Calculated properties

With transition-state theory on r2SCAN+rVV10, we obtain for Mo(CO)6 adsorbed on a full inhibitor layer of butanethiol (bound by BuSH → C4H9S* + ½ H2; 5.9 per nm²) on bare (110) face of molybdenum (supercell area 1.54 nm², p_gas = 10 Pa) (remark: not checked against measurements; with estimated vibrations) a log10 θ_eq of the intact molecule at 250 °C, neglecting reactions of -9.6.

With transition-state theory on rev-vdW-DF2//r2SCAN+rVV10, we obtain for Mo(CO)6 adsorbed on a full inhibitor layer of 1,2,4-triazole (bound by triazole + NH2* → C2H2N3* + NH3; 3.4 per nm²) on amorphous Si3N4 with 4.3 NH2 and 4.3 NH per 100 Å² of surface (supercell area 1.16 nm², p_gas = 10 Pa) (remark: not checked against measurements; one patch of a glass that a learned potential made; the slab has a lower form; with estimated vibrations) a log10 θ_eq of the intact molecule at 250 °C, neglecting reactions of -8.2.

With transition-state theory on rev-vdW-DF2//r2SCAN+rVV10, we obtain for MoCl5 adsorbed on a full inhibitor layer of butylphosphonic acid (bound by BuPO3H2 + OH* → PC4H10O3* + H2O; 5.4 per nm²), less one molecule per cell, on amorphous Al2O3 with 7.2 OH per nm² (1.11 nm² cell, gas at 10 Pa) (remark: not checked against measurements; one patch of a glass that a learned potential made; the reference layer relaxed to a lower form; the slab has a lower form; with estimated vibrations) a log10 θ_eq of the intact molecule at 400 °C, neglecting reactions of -7.0.

With transition-state theory on HSE06-D3(BJ)//r2SCAN+rVV10, we obtain for bis(acetylacetonato)dicarbonylruthenium adsorbed on a full inhibitor layer of (dimethylamino)trimethylsilane (bound by SiMe3(NMe2) + H* → SiC3H9* + C2H7N; 0.7 per nm²) on SiOCH, modeled as methylated amorphous SiO2 with 2.8 Si-CH3 and 1.4 OH per nm² (supercell area 1.45 nm², p_gas = 10 Pa) (remark: not checked against measurements; one patch of a glass that a learned potential made; the slab may have a lower form; with estimated vibrations) a log10 θ_eq of the intact molecule at 250 °C, neglecting reactions of -5.3.

Calculations on tetrakis(dimethylamido)hafnium adsorbed on a full inhibitor layer of 1,2,4-triazole (bound by triazole → C2H3N3*; 3.8 per nm²) on bare Ru(0001) (1.57 nm² cell, gas at 10 Pa) with transition-state theory on optB88-vdW//r2SCAN+rVV10 (remark: not checked against measurements; with estimated vibrations) yield a log10 θ_eq of the intact molecule at 250 °C, neglecting reactions of -6.1.

Calculations on Mo(CO)6 adsorbed on a full inhibitor layer of ethanol (bound by EtOH → C2H5O* + ½ H2; 6.7 per nm²), less one molecule per cell, on bare (110) face of tungsten (supercell area 1.48 nm², p_gas = 10 Pa) with transition-state theory on rev-vdW-DF2//r2SCAN+rVV10 (remark: not checked against measurements; the reference layer relaxed to a lower form; with estimated vibrations) yield a log10 θ_eq of the intact molecule at 250 °C, neglecting reactions of -10.9.

With transition-state theory on optB88-vdW//r2SCAN+rVV10, we obtain for MoCl5 adsorbed on a full inhibitor layer of thiophene (bound by thiophene → C4H3S* + ½ H2; 3.9 per nm²) on TiN (100), bare (supercell area 1.78 nm², p_gas = 10 Pa) (remark: not checked against measurements; with estimated vibrations) a log10 θ_eq of the intact molecule at 400 °C, neglecting reactions of 0.0.